RPA@r²SCAN run on Sc2TaCo2 (No. 65) finished: ΔEf = -0.1 eV per atom
HSE run on MnB (No. 63), +3% biaxial strain parallel to (001) finished: computed energy band gap = 0.0 eV [expt.: unstrained MnB (Pnma): band gap 0 eV (a metal, no gap)]
r²SCAN run on zircon-type HfSiO4, under uniaxial strain of -0.5% in the [001] direction finished: computed minimum direct band gap = 6.397 eV
optB88-vdW run on Na2NiS2 (Ibam) (remark: not the ground state; doubtful: it includes the strain energy of another functional's geometry) finished: ΔEf = -0.9 eV per atom
r²SCAN run on RbKInSb (No. 187) (remark: doubtful) finished: volume per atom = 39 Å³ per atom
GGA-PBEsol run on BiCsSe2 (No. 166), keeping the SmCsSe2 lattice finished: elastic modulus C33 = 62.91 GPa, elastic modulus C44 = 24.39 GPa, Poisson's ratio (Voigt–Reuss–Hill average) = 0.270, longitudinal wave speed cL in a polycrystal = 3.125 km/s, transverse wave speed cT in a polycrystalline solid = 1.753 km/s, θD from the mean sound velocity = 181.1 K
GGA-PBEsol run on Zn3SSeTe (No. 44) finished: lowest Γ-point phonon frequency excluding acoustic modes (imaginary reported as negative) = 55.17 cm-1
r²SCAN run on BaSc2Te4O12 (No. 2), under uniaxial strain of -3.6% in the [100] direction finished: lattice parameter along the a axis = 5.439 Å, b = 7.317 Å, c = 8.117 Å, volumetric mass density = 4.795 g/cm³, mean NN distance = 1.928 Å, smallest first-neighbour distance of scandium = 2.060 Å
GGA-PBEsol run on KGaS2 (No. 122) finished: computed minimum direct band gap = 2.576 eV
HSE run on Mo7Co6 (No. 166), under uniaxial strain of +3% in the [1-100] direction finished: volume per atom = 13 Å³ per atom
r²SCAN run on TaRh (No. 65) finished: ΔEf = -0.5 eV per atom
r²SCAN+SOC run on Sr3NiO (No. 221) finished: density of electronic states g(E) within roughly 0.2 eV on either side of the Fermi level = 0.530 states/eV per atom
HSE run on La12NiAuIn4 (P-62m) finished: ΔEf = -0.4 eV per atom
HSE06+D3(BJ) run on C10H18Br2N4S2Sn (No. 2) (remark: doubtful: it includes the strain energy of another functional's geometry) finished: ΔEf = -0.2 eV per atom
PET-OMAD-S (machine-learned potential) run on KS (P63/mmc), started as NiAs type finished: volume per atom = 26 Å³ per atom
HSE run on AgAlTe2 (No. 122), (100)-plane biaxial strain: +3%, cell clamped out of plane finished: computed energy band gap = 1.9 eV [expt.: unstrained AgAlTe2 (I-42d): band gap 2.27 eV]
HSE run on BaNiO2 (No. 63), (100)-plane biaxial strain: +2.4%, cell clamped out of plane finished: computed energy band gap = 3.0 eV
PBEsol+D3(BJ) run on BaAsF (No. 63) (remark: doubtful: it includes the strain energy of another functional's geometry) finished: ΔEf = -2.4 eV per atom
GGA-PBEsol run on Nb6Cr (No. 12), +1% biaxial strain parallel to (010) finished: volume per atom = 17 Å³ per atom
r²SCAN run on SrPb2SnTe3S (No. 6), keeping the CaPb2SnTe3S lattice finished: hole conductivity effective mass (directional harmonic mean) = 0.131 m_e
r²SCAN run on La2Rh3Al (No. 166) (remark: without LO-TO splitting) finished: highest Γ-point phonon frequency = 325 cm-1
DFT-LDA run on NiGe (No. 198) finished: density of electronic states g(E) within roughly 0.2 eV on either side of the Fermi level = 0.410 states/eV per atom
MGGAC run on CoPSe (No. 198) finished: computed minimum direct band gap = 1.736 eV
r²SCAN run on Cu2ZnGeTe3Se (No. 8), 50% unlike-species pairs, P1 ordering finished: volume per atom = 26 Å³ per atom